## TlLiZn3O4 (Cm), on the lattice of TlLiCd3O4
GGA-PBEsol results
remark: without LO-TO splitting
highest-frequency Γ mode without LO–TO splitting: 482 cm^-1